Calculated properties

[HSE06 hybrid DFT] Na2YBiTe3Se in Pm, -2% biaxial strain in the (010) plane: calculated smallest direct gap = 2.233 eV
[r²SCAN0] Au3NbTe4 in P-43m, no. 215, -3% (110) biaxial strain, out-of-plane dimension fixed: calculated smallest direct gap = 2.488 eV
[rVV10] TeP2O6F2 in P-3, no. 147: lowest optical phonon frequency at Γ (imaginary shown as negative) = 54.43 cm-1
[SOGGA] CuAuMg6Zn4 in Imm2, no. 44: ΔE_f = -0.12 eV per atom